We ran DFT-PBEsol on ilmenite-type MgSnO3 in R-3 (at 5 GPa) and found that its enthalpy relative to the R32 structure is -12.95 meV/atom.